DFT results

| Crystal | Case | Method | Remark | Result |
|---|---|---|---|---|
| CH$_{2}$NC/W(110) adsorption system | - | optB88-vdW//rev-vdW-DF2 | the same calculation in rev-vdW-DF2 missed its lab check | formation energy (against CH4(g), NH3(g) and H2(g)) 1.81 eV |
| single gas-phase pair of neutral Be and Tl atoms | lowest electronic state found, spin-unrestricted | scalar-relativistic r2SCAN | - | net number of unpaired spins (1.6 Å apart) 3; net number of unpaired spins (1.8 Å apart) 3; net number of unpaired spins (2 Å apart) 1; net number of unpaired spins (2.2 Å apart) 1; net number of unpaired spins (2.4 Å apart) 1 |